According to PBEsol, CuNi2 (100) (#139) (6.2-Å-thick slab) has a γ_surf of 2.4 J/m^2.
At the r2SCAN level, AlBN2 (11-20) (#156) (7.1-Å-thick slab) shows a γ_surf of 1.2 J/m^2.
According to SevenNet-l3i5 (machine-learned potential), B20-type MnGe (001) (6.9-Å-thick slab) has a γ_surf of 1.2 J/m^2.
At the PET-OMat-S+D3(BJ) (machine-learned potential) level, ZrGeO4 (001) (#88) (5.3-Å-thick slab) shows a γ_surf of 1.2 J/m^2.
At the LDA level, PtSTe (11-20) (#156) (5.8-Å-thick slab) (remark: doubtful: it includes the strain energy of another functional's geometry) shows a γ_surf of 1.1 J/m^2.
According to rigid-ion Morse (force field), the (100) surface of Mg3Zn2O5 (C2/m) (4.3 Å film) has a γ_surf of 2.9 J/m^2.
At the PBEsol level, the (11-20) surface of KSr2AsI2 (P-6m2) (4.5 Å film) shows a γ_surf of 0.3 J/m^2.
According to PBE, TaScO4 (100) (#65) (6.7-Å-thick slab) has a γ_surf of 1.3 J/m^2.
According to PBEsol, the (0001) surface of Cr2CN (P-3m1) (8.1 Å film) has a γ_surf of 0.8 J/m^2.
At the LDA level, ordered Ga0.5Al0.5N (100) (#31) (6.3-Å-thick slab) (remark: doubtful: it includes the strain energy of another functional's geometry) shows a γ_surf of 2.3 J/m^2.
At the PBE+D3(BJ) level, ordered Ge0.25Si0.75O2 (001) (#71) (9.1-Å-thick slab) (remark: doubtful: it includes the strain energy of another functional's geometry) shows a γ_surf of 1.6 J/m^2.
At the PET-OMat-S (machine-learned potential) level, Sc2YN3 (001) (#71) (9.8-Å-thick slab) shows a γ_surf of 2.7 J/m^2.
According to SevenNet-l3i5 (machine-learned potential), LiSbO3 (11-20) (#148) (5.2-Å-thick slab) has a γ_surf of 0.9 J/m^2.
According to r2SCAN, W2RuZr3Si3 (010) (#38) (18.3-Å-thick slab) (remark: doubtful: it includes the strain energy of another functional's geometry) has a γ_surf of 2.8 J/m^2.
At the r2SCAN level, TaCrN2 (010) (#8) (4.1-Å-thick slab) (remark: not the ground state; doubtful: it includes the strain energy of another functional's geometry) shows a γ_surf of 1.7 J/m^2.
According to LDA, the (010) surface of sinoite (Si2N2O) (5.5-Å-thick slab) (remark: doubtful: it includes the strain energy of another functional's geometry) has a γ_surf of 2.3 J/m^2.
At the PBEsol level, the (010) surface of Ga3PAsSb (Cm) (6.1 Å film) shows a γ_surf of 0.7 J/m^2.
At the SCAN level, ordered In0.8Al0.2P0.4As0.6 (100) (#5) (9.4-Å-thick slab) (remark: doubtful: it includes the strain energy of another functional's geometry) shows a γ_surf of 0.9 J/m^2.
According to MACE-MPA-0 (machine-learned potential), AlPt (110) (#123) (18.1-Å-thick slab) has a γ_surf of 0.8 J/m^2.
In experiments on Mo (bcc, Im-3m), the mean surface energy is 2.2 J/m². At the r2SCAN level, body-centered cubic Mo (001) (7.9-Å-thick slab) (remark: doubtful: it includes the strain energy of another functional's geometry) shows a γ_surf of 3.6 J/m^2.
At the PBEsol level, NiCoB2 (110) (#38) (4.1-Å-thick slab) shows a γ_surf of 2.1 J/m^2.
At the MACE-MPA-0 (machine-learned potential) level, NiYC2 (010) (#38) (4.5-Å-thick slab) shows a γ_surf of 2.0 J/m^2.
At the PBE level, the (11-20) surface of TaSiC2 (P3m1) (6.4 Å film) shows a γ_surf of 1.8 J/m^2.
According to MACE-MPA-0 (machine-learned potential), WNbGe2Si2 (010) (#38) (9.4-Å-thick slab) has a γ_surf of 1.5 J/m^2.
At the PBE+D3(BJ) level, ε-InAu3 (100) (4.7-Å-thick slab) (remark: doubtful: it includes the strain energy of another functional's geometry) shows a γ_surf of 1.3 J/m^2.
At the PBE level, the (010) surface of GeSiN2O (Cc) (5.7 Å film) shows a γ_surf of 1.7 J/m^2.
According to PET-MAD-S 1.6 (machine-learned potential), TiNb4N5 (110) (#139) (4.4-Å-thick slab) has a γ_surf of 1.1 J/m^2.
At the r2SCAN level, the (11-20) surface of InBi (P63/mmc) (4.3 Å film) (remark: doubtful: it includes the strain energy of another functional's geometry) shows a γ_surf of 0.3 J/m^2.
According to PET-OMat-S (machine-learned potential), AlInNSb (11-20) (#156) (3.9-Å-thick slab) has a γ_surf of 0.1 J/m^2.
At the PET-OMAD-S (machine-learned potential) level, ZrSiSe (100) (#129) (9.0-Å-thick slab) shows a γ_surf of 1.7 J/m^2.
According to SevenNet-0 (machine-learned potential), the (010) surface of Ti2SO (Imm2) (12.2 Å film) has a γ_surf of 0.6 J/m^2.
At the PBE level, Mo6W (110) (#12) (13.0-Å-thick slab) shows a γ_surf of 3.0 J/m^2.